First-principles data

bare Ru(0001), reaction [C5H14NSi]* + Ru(EtCp)(NC4H4) → EtCp* + [C5H14NSi]Ru(NC4H4)* (Ru(EtCp)(NC4H4) = (ethylcyclopentadienyl)(pyrrolyl)ruthenium) at a full inhibitor layer of (dimethylamino)trimethylsilane (bound by SiMe3(NMe2) → SiC5H14N* + ½ H2; 1.9 per nm²), 1.57 nm² cell, gas at 10 Pa / transition-state theory on r²SCAN+rVV10 (remark: not checked against measurements; from a constrained structure, not a true saddle; with estimated vibrations) / log10 of the prefactor of the reaction from the adsorbed state in s⁻¹ at 250 °C: 13.7 / log10 of the first-order rate constant for reaction of the adsorbed species, in s⁻¹, at 250 °C: -33.7
hydroxylated monoclinic HfO2(-111), with 2.3 terminal OH and 2.3 bridging OH per nm², reaction SiMe3(NMe2) → SiMe3* + NMe2* (with further changes of bonds; SiMe3(NMe2) = (dimethylamino)trimethylsilane), 1.31 nm² cell, gas at 10 Pa / transition-state theory on r²SCAN+rVV10 (remark: this method missed its lab check on sticking probabilities; a lower path may exist; with estimated vibrations) / log10 of the prefactor of the reaction from the adsorbed state in s⁻¹ at 250 °C: 12.7 / log10 of the first-order rate constant for reaction of the adsorbed species, in s⁻¹, at 250 °C: 0.9
amorphous Si<sub>3</sub>N<sub>4</sub>, surface groups: 4.3 NH<sub>2</sub>/nm² + 4.3 NH/nm², reaction Ru(tmm)(CO)3 → Ru(tmm)(CO)2* + CO (Ru(tmm)(CO)3 = tricarbonyl(trimethylenemethane)ruthenium) at a full inhibitor layer of butyltrihydroxysilane (bound by Si(nBu)(OH)3 + NH2* → SiC4H11O3* + NH3; 3.4 per nm²), 1.16 nm² periodic slab, gas held at 10 Pa / transition-state theory on r²SCAN+rVV10 (remark: not checked against measurements; from a constrained structure, not a true saddle; its edge-sharing tetrahedra may be unusually reactive; one patch of a glass that a learned potential made; the slab has a lower form; with estimated vibrations) / log10 of the prefactor of the reaction from the adsorbed state in s⁻¹ at 250 °C: 13.5 / log10 of the first-order rate constant for reaction of the adsorbed species, in s⁻¹, at 250 °C: -29.0
amorphous SiO2 with 4.1 OH per nm², reaction Mo(CO)6 → Mo(CO)5* + CO at a full inhibitor layer of butylphosphonic acid (bound by BuPO3H2 + OH* → PC4H10O3* + H2O; 3.4 per nm²), 1.45 nm² cell, gas at 10 Pa / transition-state theory on r²SCAN+rVV10 (remark: not checked against measurements; from a constrained structure, not a true saddle; one patch of a glass that a learned potential made; the slab has a lower form; with estimated vibrations) / log10 of the prefactor of the reaction from the adsorbed state in s⁻¹ at 250 °C: 12.1 / log10 of the first-order rate constant for reaction of the adsorbed species, in s⁻¹, at 250 °C: -10.6
bare (110) face of copper, reaction aniline → C6H6N* + H* (by C-H scission), 1.08 nm² periodic slab, gas held at 10 Pa / transition-state theory on r²SCAN+rVV10 (remark: this method missed its lab check on sticking probabilities; with estimated vibrations) / log10 of the prefactor of the reaction from the adsorbed state in s⁻¹ at 250 °C: 13.1 / log10 of the first-order rate constant for reaction of the adsorbed species, in s⁻¹, at 250 °C: 1.6
bare W(110), reaction HfCp2Cl2 → C10H9Cl2Hf* + H* (by C-H scission; HfCp2Cl2 = dichlorobis(cyclopentadienyl)hafnium) at a full inhibitor layer of acetylacetone (enol) (bound by Hacac → C5H7O2* + ½ H2; 2.7 per nm²), 1.48 nm² cell, gas at 10 Pa / transition-state theory on r²SCAN+rVV10 (remark: not checked against measurements; with estimated vibrations) / log10 of the prefactor of the reaction from the adsorbed state in s⁻¹ at 250 °C: 12.0 / log10 of the first-order rate constant for reaction of the adsorbed species, in s⁻¹, at 250 °C: -13.7
bare (110) face of molybdenum, reaction Ru(tmm)(CO)3 → C7H5O3Ru* + H* (by C-H scission; Ru(tmm)(CO)3 = tricarbonyl(trimethylenemethane)ruthenium) at a full inhibitor layer of 3-hexyne (bound by hexyne → C6H9* + ½ H2; 3.3 per nm²), 1.54 nm² periodic slab, gas held at 10 Pa / transition-state theory on r²SCAN+rVV10 (remark: not checked against measurements; with estimated vibrations) / log10 of the prefactor of the reaction from the adsorbed state in s⁻¹ at 250 °C: 10.6 / log10 of the first-order rate constant for reaction of the adsorbed species, in s⁻¹, at 250 °C: -8.7
clean TiN (100) facet, reaction [C4H9S]* + Ru(EtCp)2 → EtCp* + [C4H9S]Ru(EtCp) (Ru(EtCp)2 = bis(ethylcyclopentadienyl)ruthenium) at a full inhibitor layer of butanethiol (bound by BuSH → C4H9S* + ½ H2; 5.6 per nm²), less one molecule per cell,, 1.78 nm² periodic slab, gas held at 10 Pa / transition-state theory on r²SCAN+rVV10 (remark: not checked against measurements; from a constrained structure, not a true saddle; the reference layer relaxed to a lower form; with estimated vibrations) / log10 of the prefactor of the reaction from the adsorbed state in s⁻¹ at 250 °C: 13.5 / log10 of the first-order rate constant for reaction of the adsorbed species, in s⁻¹, at 250 °C: -31.8